We ran LAK ΔSCF on r2SCAN geometries on a Si atom (bonded to 4 O at 1.63 to 1.64 Å; 5.4 Å into the amorphous SiO2 from the electrode's outer plane) in a stack of amorphous SiO2 between Ru(0001) electrodes with 1.1 more O per nm² (remark: atoms' shifts narrowly missed their lab check; one small model of the interface; the oxide's binding energies are probably too high) and found that its E_B(Si 2p) relative to E_F, calibrated to one measured peak is 104.15 eV. When the mean line of the regular Si atoms inside the Si in a stack of Hf0.5Zr0.5O2/SiO2/(001) Si heterostructure is calculated with HSE06 ΔSCF (remark: one small model of the interface), the Si 2p BE (vs. Si VBM, calibrated to one measured line) is 99.13 eV. We ran LAK ΔSCF on r2SCAN geometries on a Si atom (bonded to 3 O at 1.66 to 1.72 Å and 1 Mo at 2.63 Å; 2.3 Å into the amorphous SiO2 from the electrode's outer plane) in a stack of amorphous SiO2 between Mo(110) electrodes with 1.8 more O per nm² (remark: atoms' shifts narrowly missed their lab check; one small model of the interface; the stack has a lower, rebuilt form; the oxide's binding energies are probably too high) and found that its E_B(Si 2p) relative to E_F, calibrated to one measured peak is 102.14 eV. When a Si atom (bonded to 4 O at 1.63 to 1.67 Å; 2.3 Å from the defect's centre; 3.5 Å into the amorphous SiO2 from the electrode's outer plane) at interstitial H (2.3 Å into the amorphous SiO2 from the electrode's outer plane) in a stack of amorphous HfO2/amorphous SiO2 stack sandwiched between TiN(001) electrodes with 1.7 additional oxygen atoms/nm² is calculated with PBEsol ΔSCF on r2SCAN geometries (remark: atoms' shifts narrowly missed their lab check; one small model of the interface; the oxide's binding energies are probably too high), the E_B(Si 2p) relative to E_F, calibrated to one measured peak is 103.82 eV. We ran PBEsol ΔSCF on HSE06 geometries on the mean line of the regular Si atoms inside the amorphous SiO2 in a stack of SiO2 on strain-relaxed Si0.5Ge0.5(001) (remark: one small model of the interface; the alloy is an ordered stand-in; includes this model's interface dipole) and found that its Si 2p line position on the binding-energy scale (Si0.5Ge0.5 VBM at zero, calibrated to one measured line) is 103.89 eV. We ran HSE06 ΔSCF on the mean line of the regular Si atoms inside the amorphous SiO2 in a stack of SiO2/Si(001) (model 4) (remark: one small model of the interface; includes this model's interface dipole) and found that its Si 2p BE (vs. Si VBM, calibrated to one measured line) is 103.25 eV. We ran PBEsol ΔSCF on HSE06 geometries on the mean line of the regular Si atoms inside the amorphous SiO2 on the channel's upper face in a stack of HfO2/SiO2 on s-Si0.75Ge0.25(001) (pseudomorphic to Si) (remark: one small model of the interface; the alloy is an ordered stand-in; includes this model's interface dipole) and found that its Si 2p line position on the binding-energy scale (Si0.75Ge0.25 VBM at zero, calibrated to one measured line) is 103.27 eV. We ran PBEsol ΔSCF on HSE06 geometries on the mean line of the regular Si atoms inside the amorphous SiO2 on the channel's lower face in a stack of HfO2/SiO2 on Si(001) (model 2) (remark: one small model of the interface; includes this model's interface dipole) and found that its Si 2p BE (vs. Si VBM, calibrated to one measured line) is 102.83 eV.